thermal atomic layer deposition of Cu on Cu(111) using [CuCl]3 and O₂, doses: 10 Pa for 2 s then 100 Pa for 10 s, with 5 s purges by a mean-field microkinetic model on optB88-vdW//rev-vdW-DF2 (worse than guessing on published processes) (remark: this model missed its lab check; growth may be false or begin too cold, as the functionals may put it too far downhill; saturation is unsure, as dense layers rebuild the surface; no growth of Cu, with solid CuO favoured; that may be false, as this functional puts deposition too far uphill) -> net per-cycle Cu growth at 100 °C 0.00 atoms/nm², net per-cycle Cu growth at 300 °C 0.00 atoms/nm²